* interstitial O2 molecule in a-InZnO with In:Zn = 1:5, E_F = E_C, O2 gas reference: r2SCAN (remark: a learned potential made the glass; not checked against measurements, and a related check on crystals missed; without dispersion; the sites that gave a value needn't be typical) standard deviation over sites beside voids of the formation energy (charge 0) 0.33 eV
* water molecule taken up intact or as two OH groups by an amorphous oxide of indium, gallium and zinc in the atomic ratio 3:2:1, Fermi level at the conduction band minimum, against water vapour: HSE06 (remark: a learned potential made the glass; not checked against measurements, and a related check on crystals missed; without dispersion) standard deviation over sites beside voids of the formation energy (charge 0, as two hydroxyls) 0.41 eV, standard deviation over sites beside voids of the formation energy (charge 0, as a whole molecule) 0.25 eV
* H2 interstitial in amorphous InGaZnO4 with a low mass density of 5.24 g cm⁻³, E_F = E_C, H2 gas reference: HSE06 (remark: a learned potential made the glass; not checked against measurements) standard deviation over sites beside voids of the formation energy (charge 0, where H2 stays whole) 0.04 eV